Simulation summary

Within HSE06 (relaxed in HSE06) + transition-state theory with r²SCAN prefactors, an O vacancy in amorphous InGaZnO4 of low density (5.24 g/cm³) (168-atom sample no. 1) (remark: a learned potential made the glass; not checked against measurements; corrected for the glass's own relaxation) is found to have a log10 of the defect diffusion coefficient in cm²/s at 100 °C, with the Fermi level at the CBM and trapping at charge 0 of -25.2, a log10 of the defect diffusion coefficient in cm²/s at 200 °C, with the Fermi level at the CBM and trapping at charge 0 of -20.1, a log10 of the defect diffusion coefficient in cm²/s at 300 °C, with the Fermi level at the CBM and trapping at charge 0 of -16.8 and a log10 of the defect diffusion coefficient in cm²/s at 400 °C, with the Fermi level at the CBM and trapping at charge 0 of -14.5.